Simulation summary

Calculations on a neutral Au-on-Sc antisite defect (AuSc) (8-fold site) in Sc3Pt2Au [#123] (24-atom cell, μi = μi(pure element)) with r²SCAN+SOC yield a formation energy of 1.50 eV.
With hybrid DFT (HSE06), we obtain for MgZr2Rh [#99] a density of states within about 0.2 eV of the Fermi level of 0.351 states/eV per atom and a mean Fermi velocity of 5.252 10⁵ m/s.
With DFT (PBEsol), we obtain for an ordered NbW0.2Mo0.8(101) slab [#123] (12.5 Å slab) (remark: doubtful) a density of states within about 0.2 eV of the Fermi level of 0.908 states/eV per atom.
With r²SCAN+SOC, we obtain for HfTa4C5 [I4/m] a formation energy of -0.83 eV/atom.
With HSEsol, we obtain for a Co3Zn(10-10) slab [#166] (4.3 Å slab) (remark: doubtful: it includes the strain energy of another functional's geometry) a surface energy of 2.01 J/m2.
With DFT (r2SCAN), we obtain for a SnGeSeTe(11-20) slab [#160] (8.4 Å slab) an electron affinity of 4.00 eV.
Calculations on a neutral Cu vacancy in KCuHfS3 [Cmcm] (36-atom cell) with DFT (r2SCAN) yield a mean outward shift of the defect site's first shell of neighbours of -0.017 Å and a largest shift of a host atom of 0.076 Å.
With MS0, we obtain for ZrTiSi4 [Pmma] (remark: doubtful: it includes the strain energy of another functional's geometry) a formation energy of -0.42 eV/atom.